rev-vdW-DF2 run on rocksalt GeSe finished: frequency of the highest optical mode at Γ in the computed cell = 104.2 cm-1
PBEsol run on Li₄SiCPN₃ (Amm2, no. 38) finished: frequency of the highest optical mode at Γ in the computed cell = 1971 cm-1